- Mg₂AgCuAs₂ (magnesium silver copper arsenide) (P4̄m2): DFT (PBE) electronic density of states near the Fermi level (within about 0.2 eV) 0.076 states/eV per atom
- TaTe₂ (tantalum telluride) (R3̄m), ultrathin sheet, 2 ML: r2SCAN+rVV10 electronic density of states near the Fermi level (within about 0.2 eV) 0.575 states/eV per atom